First-principles data

[optB86b-vdW] CdSn3Zn2O6 in No. 8, neutral O self-interstitial (O_i), 24-atom supercell, elemental reference states (remark: doubtful: it includes the strain energy of another functional's geometry): energy of formation = -0.90 eV
[HSE] Ga6PAs2Sb3 in No. 8, neutral Sb vacancy (V_Sb) (site 2 of 3), 36-atom supercell, elemental reference states (remark: doubtful: it includes the strain energy of another functional's geometry): energy of formation = 3.09 eV
[MACE-MPA-0 (machine-learned potential)] MgAu6 in P4/mmm, neutral Mg vacancy, 28-atom cell, Mg-rich: energy of formation = 1.92 eV
[r²SCAN] Ba3Nb2S7 in No. 139, neutral S self-interstitial (S_i), 24-atom supercell, elemental reference states: energy of formation = 0.73 eV
[PET-OMat-S+D3(BJ) (machine-learned potential)] Rb2Cd2SSe2 in No. 12, neutral Cd vacancy (V_Cd), 28-atom supercell, elemental reference states: energy of formation = 2.96 eV
[r2SCAN+D3(BJ)] NaAg2AlF6 in No. 148, neutral Li interstitial (Li_i), 30-atom supercell, elemental reference states: energy of formation = -0.42 eV
[r²SCAN] TaCu3Zn2 in P4/mmm, neutral H interstitial, 24-atom cell, from the pure elements (remark: doubtful): energy of formation = -0.10 eV
[r²SCAN] ordered Ta0.125Nb0.875As0.375P0.625 in No. 5, neutral As vacancy (V_As) (next to 6 Nb), 32-atom supercell, elemental reference states: energy of formation = 3.98 eV
[r²SCAN] ordered Rb0.5K0.5IO3 in No. 6, neutral H interstitial (H_i), 30-atom supercell, elemental reference states: energy of formation = 2.41 eV
[PET-MAD-S 1.6 (machine-learned potential)] ordered Zr0.25Ti0.75Sb0.5P0.5 in No. 156, neutral P vacancy (V_P) (next to 6 Ti), 32-atom supercell, elemental reference states: energy of formation = 4.52 eV
[SevenNet-0 (machine-learned potential)] ZnIn5Te8 in No. 5, neutral In vacancy (V_In) (site 2 of 4), 28-atom supercell, elemental reference states: energy of formation = 1.62 eV
[r²SCAN] Sc6In2N in No. 225, neutral N vacancy (V_N), 36-atom supercell, elemental reference states: energy of formation = 4.89 eV